Simulation summary

According to RPA@r2SCAN, Mg2GeSiN4 [I-4] has a formation enthalpy of -0.98 eV/atom.